Computed values

[ωB97M-V//ωB97X-D3(BJ)] gas-phase dissociation InH2(iPr)⁻ → InH(iPr)⁻ + H (remark: not checked against measurements): dissociation energy at 0 K = 2.16 eV
[ωB97M-V//ωB97X-D3(BJ)] gas-phase dissociation ZnEt(OH)⁻ → Zn(OH) + C2H5⁻ (remark: not checked against measurements; the ion is at best metastable): dissociation energy at 0 K = 3.00 eV
[ωB97M-V//ωB97X-D3(BJ)] reaction SnF(NH2)⁺(g) → Sn(NH2)(g) + F⁺(g) (remark: not checked against measurements): dissociation energy at 0 K = 13.60 eV
[ωB97M-V//ωB97X-D3(BJ)] gas-phase bond cleavage in CoCl(OH)⁻ yielding Co(OH) + Cl⁻ (remark: not checked against measurements; spin-contaminated): dissociation energy at 0 K = 2.73 eV
[ωB97M-V//ωB97X-D3(BJ)] reaction SiF2Br2⁺(g) → SiF2Br(g) + Br⁺(g) (remark: not checked against measurements): dissociation energy at 0 K = 4.86 eV
[ωB97M-V//ωB97X-D3(BJ)] the gas-phase dissociation PbOF⁺ → PbO⁺ + F (remark: not checked against measurements; a ground state's spin is unsure): dissociation energy at 0 K = 2.13 eV
[ωB97M-V//ωB97X-D3(BJ)] gas-phase dissociation MoH2Cl⁺ (rearranged) → MoH2⁺ (rearranged) + Cl (remark: not checked against measurements): dissociation energy at 0 K = 2.94 eV
[ωB97M-V//ωB97X-D3(BJ)] the gas-phase dissociation GaCl(NEtMe)⁻ → GaCl + NEtMe⁻ (remark: not checked against measurements): dissociation energy at 0 K = 2.55 eV
[ωB97M-V//ωB97X-D3(BJ)] the gas-phase dissociation WO(NH2)2⁻ → WO(NH2)⁻ + NH2 (remark: not checked against measurements; a ground state's spin is unsure): dissociation energy at 0 K = 3.84 eV
[ωB97M-V//ωB97X-D3(BJ)] gas-phase dissociation MoCp2Br2⁺ → MoCpBr2 + Cp⁺ (remark: not checked against measurements): dissociation energy at 0 K = 4.28 eV
[ωB97M-V//ωB97X-D3(BJ)] gas-phase dissociation TaF4(NHMe)⁻ → TaF3(NHMe)⁻ + F (remark: not checked against measurements): dissociation energy at 0 K = 5.58 eV
[ωB97M-V//ωB97X-D3(BJ)] gas-phase dissociation SbMe⁺ → Sb + CH3⁺ (remark: not checked against measurements): dissociation energy at 0 K = 3.98 eV
[ωB97M-V//ωB97X-D3(BJ)] reaction MoCl3Br2⁺(g) → MoCl3Br(g) + Br⁺(g) (remark: not checked against measurements; a ground state's spin is unsure): dissociation energy at 0 K = 3.41 eV
[ωB97M-V//ωB97X-D3(BJ)] gas-phase bond cleavage in MnO(OH)⁻ yielding Mn(OH) + O⁻ (remark: not checked against measurements): dissociation energy at 0 K = 4.63 eV
[ωB97M-V//ωB97X-D3(BJ)] gas-phase dissociation CuCp(CNMe)⁻ → Cu(CNMe) + Cp⁻, CNMe: methyl isocyanide (remark: not checked against measurements; the ion is at best metastable; a dipole-bound anion wouldn't show in this basis): dissociation energy at 0 K = 1.89 eV
[ωB97M-V//ωB97X-D3(BJ)] gas-phase dissociation SiH2Et2⁺ → SiHEt2 + H⁺ (remark: not checked against measurements): dissociation energy at 0 K = 8.18 eV
[ωB97M-V//ωB97X-D3(BJ)] the gas-phase dissociation TeMe(NHMe)⁺ → Te(NHMe)⁺ + CH3 (remark: not checked against measurements; a ground state's spin is unsure; spin-contaminated): dissociation energy at 0 K = 2.55 eV
[ωB97M-V//ωB97X-D3(BJ)] the gas-phase dissociation NiCl2(PH3)⁺ → NiCl(PH3)⁺ + Cl (remark: not checked against measurements): dissociation energy at 0 K = 1.93 eV
[ωB97M-V//ωB97X-D3(BJ)] gas-phase dissociation SnCp(OH)⁻ (rearranged) → Sn(OH) + Cp⁻ (remark: not checked against measurements): dissociation energy at 0 K = 1.37 eV
[ωB97M-V//ωB97X-D3(BJ)] the gas-phase dissociation CF3OCHF2⁺ → CHF2O⁺ (rearranged) + CF3, parent molecule: difluoromethyl trifluoromethyl ether (remark: not checked against measurements; the ion is at best metastable): dissociation energy at 0 K = -0.80 eV
[ωB97M-V//ωB97X-D3(BJ)] gas-phase dissociation Zn(CH2tBu)Cl⁻ → ZnCl⁻ + CH2tBu (remark: not checked against measurements): dissociation energy at 0 K = 1.21 eV
[ωB97M-V//ωB97X-D3(BJ)] the gas-phase dissociation tBuCHO⁺ → CH3C(CH2)(CH3)CHO + H⁺, parent molecule: 2,2-dimethylpropanal (remark: not checked against measurements): dissociation energy at 0 K = 8.41 eV
[ωB97M-V//ωB97X-D3(BJ)] gas-phase dissociation APTES⁺ → CH3CH2OSi(CH2CH2CH2)(OCH2CH3)2⁺ (rearranged) + NH2, parent molecule: (3-aminopropyl)triethoxysilane (remark: not checked against measurements): dissociation energy at 0 K = 1.27 eV
[ωB97M-V//ωB97X-D3(BJ)] the gas-phase dissociation TeCl(NH2)⁻ → Te(NH2) + Cl⁻ (remark: not checked against measurements): dissociation energy at 0 K = 0.65 eV